Computed values

Task: estimate the hybrid DFT (HSE06) result for Y2MnIrO6 in P21/c.
Answer: calculated band-gap energy 2.0 eV

Task: estimate the DFT (r2SCAN) result for orthorhombic Na2Pt8P in Amm2.
Answer: theoretical density 13.99 g cm⁻³, energy above the convex hull of competing phases 59 meV atom⁻¹, cohesive energy 4.97 eV per atom and total density of states (TDOS) at EF 0.53 per eV per atom

Q: What does DFT (r2SCAN) give for a (0001) slab of rhombohedral TiMnCoNiSb2 in R3m?
A: The surface energy per unit area is 1.3 J m-2.

Q: What does hybrid DFT (HSE06) give for hexagonal Zn2Ga2O5 in P63/mmc?
A: The calculated band-gap energy is 3.0 eV.

Q: What does DFT (PBEsol) give for Ti3Au4N2 in P-3m1?
A: The magnetic moment per atom is 0.0 Bohr magnetons per atom.

Task: estimate the r2SCAN+rVV10, without spin-orbit coupling, averaged at 300 K, over all directions result for orthorhombic GaVI2Cl in Cmcm.
Answer: mean hole effective mass mh* 1.51 mₑ

Q: What does r2SCAN+rVV10 give for tetragonal Ba2MgZn3As4 in P42/mcm?
A: The compression modulus is 54 GPa.

Q: What does DFT (r2SCAN) give for Ti2CuAl5 in P4/mmm?
A: The compression modulus is 122 GPa.

Q: What does DFT (r2SCAN) give for trigonal Ni8Pt19Ag8Be in P-3m1?
A: The volume per atom is 15 Å^3/atom.

Q: What does DFT (r2SCAN) give for tetragonal RaSc2Os in P4/nmm?
A: The ΔEf is -0.3 eV per atom.

Q: What does r2SCAN+rVV10 give for GaSbO4 in P-421m?
A: The magnetic moment per atom is 0.0 Bohr magnetons per atom.

Task: estimate the DFT (r2SCAN) result for a (0001) slab of hexagonal ThAgZn in P63/mmc.
Answer: surface energy per unit area 1.3 J m-2

Q: What does r2SCAN+rVV10 give for Sr8O7 in Fm-3m?
A: The compression modulus is 81 GPa.

Q: What does r2SCAN+U, of the electrons alone, at long wavelengths give for Ca3MoO6 in R3?
A: The optical birefringence is 0.020 and the refractive index n is 2.033.

Q: What does DFT (r2SCAN) give for Fe3Pd8 in C2/m?
A: The volume per atom is 14 Å^3/atom.

Q: What does r2SCAN, Reuss's bound at 300 K give for LiNbO3-type PbZnO3 in R3c?
A: The r2SCAN Reuss-averaged bulk modulus at 300 K is 139.7 GPa.

Q: What does DFT (r2SCAN) give for a (10-11) slab of hexagonal LuPtAs in P-6m2?
A: The surface energy per unit area is 1.0 J m-2.

Q: What does DFT (r2SCAN) give for NaSrPaZrO6 in P21?
A: The volume per atom is 14 Å^3/atom.

Task: estimate the evGW0 result for monoclinic BiSbO2S in P21/m.
Answer: calculated band-gap energy 2.5 eV

Q: What does DFT (r2SCAN) give for the (010) surface of Ti3Ni2Si3 in Cmcm (no spin)?
A: The work function φ is 4.0 eV.

Task: estimate the hybrid DFT (HSE06) result for defect chalcopyrite HgGa2S4 in I-4.
Answer: calculated band-gap energy 2.7 eV
As measured, it has a band gap of 2.84 eV (single crystal, photoelectric measurements).

Q: What does r2SCAN0 give for triclinic Sr8Ca7CrO16 in P-1?
A: The ΔEf is -2.9 eV per atom.

Task: estimate the r2SCAN+D4 result for rhombohedral Li2HfCl6 (lithium hafnium chloride) in R-3.
Answer: volume per atom 23 Å^3/atom

Q: What does hybrid DFT (HSE06) give for KTl3(SeO3)2 in C2/m?
A: The volume per atom is 21 Å^3/atom.

Task: estimate the hybrid DFT (HSE06) result for Bi2Mg8Te5 in P3m1.
Answer: calculated smallest direct gap 1.40 eV and calculated energy gap including spin-orbit interaction 0.81 eV

Q: What does DFT (r2SCAN) give for orthorhombic La2O2(CN2) (lanthanum dioxymonocyanamide) in Cmce?
A: The volume per atom is 15 Å^3/atom.

Q: What does DFT (r2SCAN) give for a (131) slab of C49 hafnium digermanide?
A: The surface energy per unit area is 1.2 J m-2.

Q: What does DFT (r2SCAN) give for Cu in dilute solid solution in orthorhombic ZrGe2 (zirconium digermanide) in Cmcm?
A: The dilute heat of solution of Cu is 0.05 eV, the dissolution energy of copper at saturation is 0.24 eV, the V(cell with one Cu solute) − V(pristine cell) is -5.9 Å3 and the excess of the dissolution enthalpy at saturation over its element-referenced value is 0.19 eV.

Task: estimate the DFT (r2SCAN) result for Chevrel-phase PrMo6S8.
Answer: ΔEf -1.1 eV per atom

Q: What does DD-RSH-CAM with spin-orbit coupling give for rhombohedral BiAl(BO3)2 in R-3?
A: The calculated band-gap energy is 5.8 eV.

Task: estimate the DD-r2SCANH with spin-orbit coupling result for orthorhombic yttrium fluoride in Pnma.
Answer: lowest direct band-to-band transition energy minus band gap in DD-r2SCANH 0.00 eV

Q: What does RPA, on RPBE's structures give for a (0001) slab of hexagonal MoRu7 in P-6m2?
A: The RPA adsorption energy of H is -0.72 eV, the E_ads^RPA(CO) is -1.62 eV and the ΔE_H* − ΔE_CO* at the RPA level is 0.91 eV.